With RS-DDH, we obtain for monoclinic ZrSe₂Br₂ [C2/m, no. 12] a calculated widest gap near the Fermi level of 2.376 eV and a calculated gap between filled and empty levels of 2.376 eV. With r2SCAN, we obtain for the neutral O interstitial (Oᵢ) in trigonal Ca₃STe₂ [P3̄m1, no. 164] (24-atom supercell, referenced to the pure elements) (remark: doubtful) a defect formation energy of -1.17 eV. With HSE06, we obtain for Cd3Zn3Te2S2Se2 [Cm] a density of 5.239 g/cm³, a mean distance to the nearest neighbour of 2.493 Å, a lattice constant a of 18.37 Å, a lattice constant b of 4.216 Å, a lattice constant c of 8.520 Å and a β of the conventional cell of 103.8 °. Calculations on Li substituting for Ni in CuAl2-type Ta2Ni [I4/mcm] (1 in 8) with r2SCAN+rVV10 yield a substitution energy of 2.69 eV. Calculations on a neutral Zn vacancy in SrZn2F6 [C2/m] (36-atom cell, from the pure elements) with r2SCAN+D3(BJ)-ATM yield a defect formation energy of 8.22 eV. Calculations on substitutional Zn on the Al site (Zn(Al)) in orthorhombic Pd₂Al [Pnma, no. 62] (sublattice concentration 1/8) with PBEsol yield a lattice constant a of 5.379 Å, a lattice constant b of 4.065 Å, a lattice constant c of 7.753 Å, a mean distance from the doped site to its 10 nearest neighbours of 2.658 Å and a change in volume per atom of -0.086 %. With r2SCAN, we obtain for Pt substituting for V in B-V2O5 [C2/c] (8.33% Pt) a net spin moment of the cell of 1 μB and a largest spin moment on one atom of 0.439 μB. With AM05, we obtain for orthorhombic MgCdHg₃Te₅ [Imm2, no. 44] (remark: doubtful: the gap is so narrow that the bands may be inverted) a mean electron mass of 0.02 m_e.